Computed values

With DFT-r2SCAN, we obtain for LiF (No. 225) (shear plane (111), shear direction [11-2], remaining stresses zero) a shear modulus G at small strain of 53 GPa. With DFT-r2SCAN, we obtain for CdSe (No. 216) (shear plane (111), shear direction [11-2], remaining stresses zero) a shear modulus G at small strain of 10.8 GPa. Calculations on FeAl (No. 221) (shear plane (112), shear direction [-1-11], remaining stresses zero) with DFT-r2SCAN (remark: a lower, probably false magnetic state was set aside) yield a shear modulus G at small strain of 92 GPa. With DFT-r2SCAN, we obtain for AlP (No. 216) (shear plane (111), shear direction [1-10], remaining stresses zero) a shear modulus G at small strain of 42 GPa.